Computed values

Q: What does rev-vdW-DF2 give for interstitial N at the coincidence interface of Al-terminated θ-CuAl2(001) with two sheets of graphene (solute density one per 1.08 nm², 3:20 coincidence cell, 15° rotation, graphene strained by 3.5% and -0.4%) (remark: the same calculation in r2SCAN missed its lab check; an idealized interface, with no sites tried inside the graphene)?
A: The Rice-Wang strengthening potency per solute atom for solute remaining on graphene after fracture (negative for an embrittler) is 5.11 eV.